## amorphous HfO2 with 6.7 OH per nm², reaction benzaldehyde → benzaldehyde* (bound by its C and its O), 1.19 nm² cell
rev-vdW-DF2//r2SCAN+rVV10 results
remark: not checked against measurements; one patch of a glass that a learned potential made
energy of the adsorbed products relative to the separated reactants: -0.63 eV

## CH3CC* + O* → CH2CC* + OH* step on the (111) surface of Ni
harmonic transition-state theory on optB88-vdW//rev-vdW-DF2 results
remark: the same calculation in rev-vdW-DF2 missed its lab check on barriers
log10 of the forward reaction rate per site in s⁻¹ at unit coverages and 200 °C: 0.8
log10 of the forward reaction rate per site in s⁻¹ at unit coverages and 300 °C: 2.9
log10 of the forward reaction rate per site in s⁻¹ at unit coverages and 400 °C: 4.4
lg(k_rev/s⁻¹) at 300 °C, site-normalised, unit coverages: 6.4

## polar orthorhombic (Pca21) ZrO2 with Ca on 3.12% of the cation sites and compensating vacancies on 1.56% of the O sites, clamped to the polar phase's (111) plane at -2% biaxial strain, in its own lowest orientation, one quasi-random Zr31CaO63 cell
r2SCAN+rVV10 results
Bader charge of Ca (average): 1.58 e
Bader charge of Zr (average): 2.68 e
Bader charge of O (average): -1.34 e

## M-phase (P21/c) Hf0.5Zr0.5O2 (111) film with 5 layers of metal ions and vacuum on both sides, alternating Hf and Zr planes, 4 O replaced by NH per 49 Å² cell on each surface
r2SCAN+rVV10 results
remark: not checked against measurements; sensitive to the arrangement of H
effective coordination number in cation layer 1, counted from the surface with the higher vacuum level: 5.5
effective coordination number in cation layer 2, counted from the surface with the higher vacuum level: 6.8
effective coordination number in cation layer 3, counted from the surface with the higher vacuum level: 6.7
effective coordination number in cation layer 4, counted from the surface with the higher vacuum level: 6.8
effective coordination number in cation layer 5, counted from the surface with the higher vacuum level: 5.6

## wurtzite AlN [P63mc], interstitial Co
DD-RSH-CAM results
remark: a lower state may be missing; less sure for a partly filled d or f shell; this method missed its lab check
(2+/+) double donor level above the valence band: 2.77 eV
(2+/+) double donor level below the conduction band: 3.62 eV

## organosilicate glass (SiCOH) with two methyl groups to three Si (modelled as Si27C18O45H54), reaction Si-CH3 + HF → Si-F + CH4 of one molecule with one Si-CH3 bond, at one 1.83 Å bond picked as typical, with the attacked Si bonded to 3 O and 1 C, and the leaving C to 3 H and 1 Si at angles of 108°, 111° and 113° to the bond
r2SCAN+rVV10 results
remark: this method missed its lab check on reaction energies; the glass is a bond-switching model
reaction Gibbs energy including by-product desorption to the gas phase at 25 °C and 1 bar of each gas: -1.58 eV
reaction Gibbs energy including by-product desorption to the gas phase at 400 °C and 1 bar of each gas: -1.55 eV
reaction Gibbs energy including by-product desorption to the gas phase at 900 °C and 1 bar of each gas: -1.48 eV

## amorphous InGaZnO4, O atom (bonded to 1 In and 2 Ga; 2.56 Å from the defect) at an O vacancy holding one H (charge +1; as H on metal; the missing O was bonded to 3 In and 1 Ga; nearest metals In at 2.2 Å, Ga at 2.3 Å, In at 2.3 Å, In at 2.7 Å and Ga at 3.6 Å)
LAK on r2SCAN geometries results
remark: such values missed their lab check; a learned potential made the glass
C_Q(¹⁷O): 4.89 MHz

## Hf0.5Zr0.5O2 in the tetragonal P42/nmc structure with Mg replacing 3.12% of the cations, charge-balanced by vacancies on 1.56% of the O sites, polar-phase (111) in-plane lattice, ε∥ = -1%, this phase in its lowest-energy epitaxial orientation, single quasirandom Zr16Hf15MgO63 supercell
r²SCAN results
remark: not checked against measurements; the tetragonal cell is distorted, and is tetragonal only on average
minimum pseudocubic lattice parameter: 5.088 Å
bpc (apc ≤ bpc ≤ cpc): 5.095 Å
longest pseudocubic lattice parameter: 5.180 Å

## wurtzite gallium mononitride [P63mc, hexagonal], nearest-neighbor Zn_Ga–H_i pair, charge 0, C3v symmetry, local vibrational mode: the 2nd highest of 3, 2-fold degenerate
r²SCAN results
remark: may lie within the host's longitudinal optical band
harm. freq.: 753 cm⁻¹

## β-Ga2O3 (C2/m) containing F_O defects at 9.5×10²⁰ cm⁻³ (1.67% of all O sites), neutral dopant in a periodic supercell, site coordinated by 3 Ga (1 tetrahedral), undoped r2SCAN lattice parameters, Cs site symmetry, without SOC
r²SCAN results
remark: not checked against measurements; another form is close in energy, and other methods may prefer it
free electrons per dopant: 1

## gas-phase dissociative ionization e⁻ + Hf(OMe)4(CO) → Hf(OMe)3(CO) + OCH3⁺ (rearranged) + 2 e⁻
PBE0-D3(BJ)//ωB97X-D3(BJ) results
remark: not checked against measurements
thermodynamic energy threshold E_thr at 0 K: 11.46 eV

## clean W(110) surface, dichlorobis(cyclopentadienyl)hafnium adsorbed on a full inhibitor layer of bis(dimethylamino)dimethylsilane (bound by SiMe2(NMe2)2 → SiC4H12N* + C2H6N*; 1.3 per nm²), 1.48 nm² periodic slab model
rev-vdW-DF2//r2SCAN+rVV10 results
remark: not checked against measurements; the inhibitors move aside, over an unknown barrier
ΔE_ads for the molecularly adsorbed state (negative = stable): -0.33 eV